First-principles data

ordered In0.5Al0.5Bi (I-42d, No. 122); r2SCAN; ρ_calc: 6.60 g/cm³; energy relative to competing phases: 2 meV atom⁻¹; cohesion energy: 2.68 eV per atom; density of states at the Fermi level: 0.00 per eV per atom
C15 ScIr2 (Fd-3m, No. 227); r2SCAN; ρ_calc: 14.32 g/cm³; energy relative to competing phases: 37 meV atom⁻¹; cohesion energy: 6.90 eV per atom; density of states at the Fermi level: 0.61 per eV per atom
Ca2Ni3O8 (C2/m); r2SCAN+U; ρ_calc: 4.44 g/cm³; energy relative to competing phases: 29 meV atom⁻¹
KCuNb3O9 (Pnc2, No. 30); r2SCAN+U; ρ_calc: 5.05 g/cm³; energy relative to competing phases: 1 meV atom⁻¹
CaGeN2 (I-42d); r2SCAN; ρ_calc: 4.45 g/cm³; energy relative to competing phases: 7 meV atom⁻¹; cohesion energy: 4.68 eV per atom
CsCOF3 (P21/c); r2SCAN; ρ_calc: 3.32 g/cm³; energy relative to competing phases: -23 meV atom⁻¹; cohesion energy: 4.45 eV per atom
KLiBeH4 (P63); r2SCAN; ρ_calc: 1.13 g/cm³; energy relative to competing phases: 6 meV atom⁻¹; cohesion energy: 2.59 eV per atom
YRh4In3 (R-3m); r2SCAN; ρ_calc: 10.18 g/cm³; energy relative to competing phases: 12 meV atom⁻¹; cohesion energy: 4.79 eV per atom; density of states at the Fermi level: 0.43 per eV per atom
MgAl2Te4 (I-4); r2SCAN; ρ_calc: 4.24 g/cm³; energy relative to competing phases: -12 meV atom⁻¹; cohesion energy: 3.28 eV per atom
Cu2SnSeS2 (Cmc2_1, No. 36); r2SCAN+rVV10; ρ_calc: 5.19 g/cm³; energy relative to competing phases: 33 meV atom⁻¹; cohesion energy: 3.82 eV per atom
Sc2Ni3Ga5 (Cmc2_1, No. 36); r2SCAN; ρ_calc: 6.85 g/cm³; energy relative to competing phases: 50 meV atom⁻¹; cohesion energy: 4.20 eV per atom; density of states at the Fermi level: 0.40 per eV per atom
Fe5Ga2Si (C2/m, No. 12); r2SCAN; ρ_calc: 7.51 g/cm³; energy relative to competing phases: 104 meV atom⁻¹; cohesion energy: 4.27 eV per atom; density of states at the Fermi level: 0.49 per eV per atom
NaHfSe2 (P-3m1, No. 164); r2SCAN; ρ_calc: 6.68 g/cm³; energy relative to competing phases: 43 meV atom⁻¹; density of states at the Fermi level: 0.41 per eV per atom
LiSbS (P4/nmm, No. 129); r2SCAN+rVV10; ρ_calc: 3.93 g/cm³; energy relative to competing phases: 39 meV atom⁻¹; cohesion energy: 3.32 eV per atom; density of states at the Fermi level: 0.08 per eV per atom
Ca3Si4 (P6_3/m, No. 176); r2SCAN; ρ_calc: 2.47 g/cm³; energy relative to competing phases: -1 meV atom⁻¹; cohesion energy: 4.09 eV per atom
Ti3MoRh2 (P4/mmm, No. 123); r2SCAN; ρ_calc: 8.20 g/cm³; cohesion energy: 5.74 eV per atom; density of states at the Fermi level: 0.622 per eV per atom
SrPb3S4 (Pm-3m, No. 221); r2SCAN+rVV10; ρ_calc: 6.56 g/cm³; energy relative to competing phases: -3 meV atom⁻¹; cohesion energy: 4.06 eV per atom
Sc2ZrCo (Pnma); r2SCAN; ρ_calc: 4.94 g/cm³; energy relative to competing phases: 49 meV atom⁻¹; cohesion energy: 4.74 eV per atom; density of states at the Fermi level: 1.02 per eV per atom
paraelectric barium aluminate; r2SCAN; ρ_calc: 4.07 g/cm³; energy relative to competing phases: -21 meV atom⁻¹; cohesion energy: 6.26 eV per atom [lab value: BaAl2O4 (P63): density 3.99 g/cm³]
Rb3BS3 (P21/c); r2SCAN; ρ_calc: 2.85 g/cm³; energy relative to competing phases: -117 meV atom⁻¹; cohesion energy: 3.69 eV per atom
Zn3Mo2O9 (Cmcm, No. 63), non-spin-polarized; r2SCAN; ρ_calc: 4.25 g/cm³; cohesion energy: 4.87 eV per atom
Na2MgGeO4 (I-4, No. 82); r2SCAN; ρ_calc: 3.27 g/cm³; cohesion energy: 4.58 eV per atom
Pt2SnSb3 (Pm, No. 6); r2SCAN; ρ_calc: 10.22 g/cm³; energy relative to competing phases: -3 meV atom⁻¹; cohesion energy: 4.23 eV per atom; density of states at the Fermi level: 0.23 per eV per atom
Ca4Fe9O17 (C2, No. 5); r2SCAN; ρ_calc: 4.45 g/cm³; energy relative to competing phases: 15 meV atom⁻¹; cohesion energy: 5.39 eV per atom; density of states at the Fermi level: 0.18 per eV per atom
ordered Hf0.75Ti0.25C (Pm-3m, No. 221); r2SCAN; ρ_calc: 10.95 g/cm³; energy relative to competing phases: 47 meV atom⁻¹; cohesion energy: 7.79 eV per atom; density of states at the Fermi level: 0.12 per eV per atom
zinc blende beryllium sulfide (F-43m, No. 216); r2SCAN+rVV10; ρ_calc: 2.37 g/cm³; energy relative to competing phases: -1241 meV atom⁻¹; cohesion energy: 4.71 eV per atom [lab value: density 2.36 g/cm³ (cubic, 298 K), cohesive energy 824 kJ/mol (heats of formation)]
Th2OsSn (P2_1/m, No. 11); r2SCAN+rVV10; ρ_calc: 11.84 g/cm³; energy relative to competing phases: -7 meV atom⁻¹; cohesion energy: 6.71 eV per atom; density of states at the Fermi level: 0.74 per eV per atom
ordered Sn0.5Ge0.5O2 (Cmmm, No. 65); PBEsol; ρ_calc: 6.56 g/cm³; energy relative to competing phases: 46 meV atom⁻¹
gamma′-Cu3Al; r2SCAN; ρ_calc: 7.52 g/cm³; energy relative to competing phases: -2 meV atom⁻¹; cohesion energy: 4.02 eV per atom; density of states at the Fermi level: 0.32 per eV per atom
Li3FeIn2O6 (C2/m, No. 12); r2SCAN+U; ρ_calc: 5.38 g/cm³; energy relative to competing phases: 38 meV atom⁻¹
ordered In0.5Ga0.5AlO3 (C2/c, No. 15); r2SCAN; ρ_calc: 4.79 g/cm³; energy relative to competing phases: 104 meV atom⁻¹; cohesion energy: 5.48 eV per atom
CuZn3InS5 (P1, No. 1); r2SCAN; ρ_calc: 4.39 g/cm³; energy relative to competing phases: 11 meV atom⁻¹; cohesion energy: 3.38 eV per atom